DFT results

Pb4S2SeTe (space group Cmmm, orthorhombic); PBE; VRH shear modulus G: 28.14 GPa; VRH-averaged elastic modulus E: 70.39 GPa; Poisson's ratio ν_H in the Hill approximation: 0.251; polycrystalline longitudinal sound velocity: 3.357 km s⁻¹; polycrystalline shear wave velocity: 1.936 km s⁻¹; elastic Debye temperature θ_D: 205.1 K